DFT results

| Crystal | Symmetry | Functional | Theoretical electronic band gap [eV] | measured |
|---|---|---|---|---|
| Sr2PaP3 | C2/m | DD-RSH-CAM with spin-orbit coupling | 1.36 | - |
| Ca2AsI | R-3m | r2SCAN+rVV10 | 1.78 | - |
| LiMg3HgAuAl2O8 | P2/m | DFT-HSE06 | 1.73 | - |
| Be3Sn2P4Se | P1 | DD-r2SCANH with spin-orbit coupling | 1.90 | - |
| HgMo3Se6 | P-6m2 | HSE06 with spin-orbit coupling | 0.68 | - |
| B4As3P | Pmn21 | G0W0 with spin-orbit coupling | 1.85 | - |
| tolbachite (CuCl2) | - | DFT-HSE06 | 2.88 | - |
| MgZnTe2 | P-4m2 | r2SCAN+rVV10 | 2.11 | - |
| MgBeMn2Ga4Mo3O16 | P3m1 | DFT-HSE06 | 2.23 | - |
| orthorhombic CaBi4Ti4O15 | - | DFT-HSE06 | 3.98 | band gap 3.36 eV |
| Ba2BiAlTe3Se2 | Pnma | DFT-r2SCAN | 1.82 | - |
| TaPtGa | Cmcm | DFT-r2SCAN | 0.00 | - |
| Pb2TiGeO6 | P4mm | DFT-HSE06 | 1.23 | - |
| Li3UN3 | Pm-3m | DFT-HSE06 | 1.01 | - |
| 3R-LaCuO2 | - | DFT-HSE06 | 3.87 | - |
| Mg3Ta6O11 | P-3m1 | DFT-r2SCAN | 0.67 | - |